DD-r²SCANH predicts that wurtzite cadmium sulphide in P6_3mc (+0.5% [1-100] uniaxial strain) has a calculated direct gap Eg,dir of 2.533 eV. In the lab, unstrained CdS (wurtzite, P63mc) shows a band gap of 2.42 eV (at Γ).
DFT-HSE06 predicts that BaSe in P63mc has a calculated direct gap Eg,dir of 3.111 eV. Experimentally, BaSe (NaCl type, Fm-3m) has a smallest direct gap of 3.66 eV (single crystal, 2 K, direct gap at X point).